Simulation summary

Q: What does DFT-r2SCAN give for Zr migration by the vacancy mechanism in bixbyite In2O3 (space group Ia-3) (path: the lowest for long-range travel, on In's site, paired with a vacancy of In, charge -2) (remark: a rival form or path lies close; not checked against measurements)?
A: The migration energy Em at ΔV/V0 = -1.5% (hydrostatic) is 2.639 eV, the migration energy Em at ΔV/V0 = +1.5% (hydrostatic) is 2.758 eV, the activation energy for migration in the most favorable orientation, (001) biaxial strain of -2% is 2.376 eV, the activation energy for migration in the most favorable orientation, (001) biaxial strain of +2% is 2.509 eV, the lowest migration barrier over all orientations with uniaxial stress along [110] giving -1% strain is 2.625 eV and the lowest migration barrier over all orientations with uniaxial stress along [110] giving +1% strain is 2.676 eV.

Q: What does ωB97X-D3(BJ) give for gaseous TeO2Cl2⁻ (doublet, anion of: dichlorodioxotellurium)?
A: The zero-point energy is 0.178 eV, the minimum harmonic frequency ω_min is 95 cm⁻¹ and the highest harmonic vibrational frequency is 907 cm⁻¹.

Q: What does ωB97X-D3(BJ) give for gaseous BMe3(AsH3)⁺ (doublet, cation of: (arsine)trimethylboron)?
A: The Hirshfeld charge q(B) is 0.12 e, the least positive Hirshfeld (stockholder) charge on one coordinated methyl group is 0.02 e, the max. Hirshfeld charge on one Me ligand is 0.28 e, the Hirshfeld charge on the arsine ligand is 0.57 e, the integrated spin density on the B atom (Hirshfeld partitioning) is 0.16 and the min. Hirshfeld spin pop., single CH3 ligand is 0.07.

Task: estimate the r2SCAN molecular dynamics result for the recoil ejection of O from the surface of initially bare TiN(100), then modified (N replaced by O: 2.8 per nm²) (kick along the outward normal to the O atom, which has 5 O-Ti bonds to the surface and lies 0.14 Å below the highest atom, 0.71 nm² cell at 0 K, one trajectory after a recoil of 9.485 eV).
Answer: mag. moment on the O (atomic spheres, 49.74 fs) 1.12 μ_B and mag. moment on the O (atomic spheres, 62.43 fs) 1.19 μ_B